Computed values

According to DFT-PBE, a neutral O interstitial in CuIn5S4Se4 (Cmm2) (28-atom cell) has a largest shift of a host atom of 0.441 Å.
At the DFT (r2SCAN) level, a neutral indium self-interstitial in ordered In0.5Al0.5Sb (P3m1) (36-atom host supercell) shows a largest shift of a host atom of 0.115 Å.
According to DFT-PBEsol, a neutral magnesium self-interstitial in Mg4AlSb (magnesium aluminum antimonide) (R-3m) (24-atom host supercell) has a largest shift of a host atom of 0.243 Å.
At the DFT-PBEsol level, a neutral bismuth self-interstitial in Ge2BiSbTe5 (P1) (36-atom host supercell) shows a largest shift of a host atom of 0.412 Å.
At the PBE+D3(BJ) level, a neutral Li interstitial in trigonal Te (P3121) (27-atom cell) shows a largest shift of a host atom of 0.199 Å.
According to DFT-PBEsol, a neutral oxygen self-interstitial in ordered K0.5Li0.5TaO3 (R3) (30-atom host supercell) has a largest shift of a host atom of 1.036 Å.
According to r²SCAN+rVV10, a neutral molybdenum self-interstitial in NbMoSe3Te (P3m1) (24-atom host supercell) has a largest shift of a host atom of 0.182 Å.
At the DFT-PBE level, a neutral bismuth self-interstitial in zinc-blende gallium bismuthide (32-atom host supercell) shows a largest shift of a host atom of 2.702 Å.
According to DFT (r2SCAN), a neutral hydrogen interstitial in B2 potassium bromide (32-atom host supercell) has a largest shift of a host atom of 0.261 Å.
According to DFT (r2SCAN), a neutral germanium-on-silicon antisite in ordered Ge0.5SiSn0.5C (I-4m2) (30-atom host supercell) has a largest shift of a host atom of 0.094 Å.
According to DFT-PBEsol, a neutral Li interstitial in GeSSe (C2) (36-atom cell) has a largest shift of a host atom of 0.197 Å.
At the DFT-PBE level, a neutral Cu interstitial in AlP (Imm2) (under +0.8% of biaxial strain in the (110) plane, 32-atom cell) shows a largest shift of a host atom of 0.054 Å.
At the DFT-PBE level, a neutral O vacancy (site 3 of 6) in NbZr3O8 (Pmm2) (24-atom cell) shows a largest shift of a host atom of 0.329 Å.
According to DFT-PBE, a neutral zirconium self-interstitial in ordered Hf0.25Zr0.75O2 (I-42m) (24-atom host supercell) has a largest shift of a host atom of 0.238 Å.
At the DFT-PBEsol level, a neutral hydrogen interstitial in TaWMo4P6 (tantalum tungsten molybdenum phosphide) (Pmm2) (24-atom host supercell) shows a largest shift of a host atom of 0.029 Å.
At the DFT-PBE level, a neutral boron interstitial in ordered W0.5Mo0.5N (P3m1) (32-atom host supercell) shows a largest shift of a host atom of 0.227 Å.
At the DFT-PBEsol level, a neutral lithium interstitial in Cu4NH (P-42m) (24-atom simulation cell, +1.2% equibiaxial strain parallel to (001)) shows a largest shift of a host atom of 0.612 Å.
According to DFT-PBEsol, a neutral Li interstitial in WSiC2 (P3m1) (32-atom cell) has a largest shift of a host atom of 0.157 Å.
According to DFT-PBEsol, a neutral O interstitial in Li2Co3NbO8 (R-3m) (28-atom cell) has a largest shift of a host atom of 0.771 Å.
According to PBE+D3(BJ), a neutral molybdenum self-interstitial in ordered W0.5Mo0.5O2 (P-6m2) (24-atom host supercell) has a largest shift of a host atom of 0.850 Å.
At the DFT (r2SCAN) level, a neutral hydrogen interstitial in ordered WGe0.25Si1.75 (Amm2) (36-atom host supercell) shows a largest shift of a host atom of 0.149 Å.
According to DFT-PBEsol, a neutral oxygen self-interstitial in ordered Mg0.25Cd0.5Zn0.25O (Pm) (32-atom host supercell) has a largest shift of a host atom of 0.890 Å.
According to DFT-PBE, a neutral missing boron atom (site 1 of 4) in Ti3NbB4 (titanium niobium boride) (Pm) (biaxially strained by -2.4% in the (010) plane (ordered-cell indices), supercell of 32 atoms) has a largest shift of a host atom of 0.173 Å.
At the DFT-PBE level, a neutral Li interstitial in ScInSi2O7 (C2) (33-atom cell) shows a largest shift of a host atom of 0.581 Å.
At the DFT-PBE level, a neutral hafnium self-interstitial in HfZr4C2N3 (C2/m) (30-atom host supercell) shows a largest shift of a host atom of 0.650 Å.
According to DFT-PBEsol, a neutral lithium interstitial in SnGe4Si (C2) (24-atom host supercell) has a largest shift of a host atom of 0.227 Å.
At the r²SCAN+D3(BJ) level, a neutral selenium self-interstitial in bismuth selenoiodide (BiSeI) (Pnma) (24-atom host supercell) shows a largest shift of a host atom of 0.754 Å.
According to DFT-PBE, a neutral H interstitial in rock-salt TlBr (Fm-3m) (32-atom cell) has a largest shift of a host atom of 0.082 Å.
At the DFT-PBEsol level, a neutral hydrogen interstitial in anti-PbCl2-type cesium selenide (24-atom host supercell) shows a largest shift of a host atom of 0.104 Å.
At the DFT-PBE level, a neutral missing oxygen atom in ringwoodite (magnesium orthosilicate) (28-atom host supercell) shows a largest shift of a host atom of 0.082 Å.
At the DFT-PBEsol level, a neutral nitrogen self-interstitial in Al2NP (R3m) (biaxially strained by -1.5% in the (0001) plane (ordered-cell indices), supercell of 28 atoms) shows a largest shift of a host atom of 1.048 Å.
According to DFT-PBEsol, a neutral hafnium self-interstitial in ordered Hf0.5Zr0.5NbO4 (I-42m) (24-atom host supercell) has a largest shift of a host atom of 2.441 Å.